| Crystal | System | Functional | Remark | Result |
|---|---|---|---|---|
| substitutional Ni on W sites at the (112)[1-10] symmetric tilt grain boundary of C11b-WSi2 | 0.82 nm² per solute atom | PBEsol | not checked against measurements | min E_seg vs. substitutional solute in bulk WSi2 (E_seg < 0: segregation favored) -0.53 eV |
| Mo substituting for W at the coincidence interface of tetragonal WSi2(110) with Ti-terminated TiN(111) | most open W site, solute density 1/0.71 nm⁻², coincidence cell 4:9, twist 0.2°, ε(TiN) = 1.2%, 0.4% | r²SCAN | not checked against measurements; an idealized interface, with no sites tried inside the TiN | impurity segregation energy with respect to a substitutional lattice site in bulk WSi2 (negative if bound) -0.07 eV |